Simulation summary

## AlAs (F-43m) with O on 3.12% of the As sites (6.8×10²⁰ cm⁻³), periodic array of neutral dopants, at the undoped r2SCAN lattice, site symmetry 3m, no spin-orbit coupling
LAK on r²SCAN geometries results
remark: not checked against measurements; other states lie between the host-like edges
theoretical HOMO–LUMO gap of the doped supercell over the sampled k-points: 0.642 eV